First-principles data

Formula	System	Functional	Remark	Shortest Ru(adsorbate)–Ru(surface) bond length [Å]	Shortest C-Ru distance (adsorbate C, surface Ru) [Å]	Shortest O-Ru distance (adsorbate O, surface Ru) [Å]	Shortest H-Ru distance (adsorbate H, surface Ru) [Å]	max. C-C bond length (adsorbate) [Å]	Longest Ru-O bond length in the adsorbate [Å]
Ru(CH3C(O)CHC(CH2)O)(acac)2 adsorbed on Ru(10-11)	acac: acetylacetonate	rev-vdW-DF2	close to its periodic image, so may depend on the cell's size	2.62	2.18	2.05	1.98	1.52	2.10